(101)-oriented α-cristobalite SiO2 with a single-silanol surface concentration of 4.9 × 10¹⁴ cm⁻², surface O atom (bonded to Si, and to Mg of the adsorbate; 0.3 Å below the adsorbate-free surface's top heavy atom) beside the adsorbed product of the step O-Mg(C5H5)* + H2O → O-Mg(OH)* + CpH (earlier: MgCp2 binds at O-H and loses Cp as CpH), coverage = 0.61/nm2
functional: r²SCAN ΔSCF on r²SCAN+rVV10 geometries
remark: its lab check passed, but had no case like this; the product may have lower forms
BE(O 1s) relative to E_vac of the surface prior to adsorption (single-line experimental calibration): 535.94 eV
ΔEB(O 1s) relative to the substrate line: -2.03 eV
initial-state contribution to the substrate-referenced oxygen 1s binding-energy shift: -1.94 eV
final-state contribution to the O 1s core-level shift relative to the substrate peak: -0.09 eV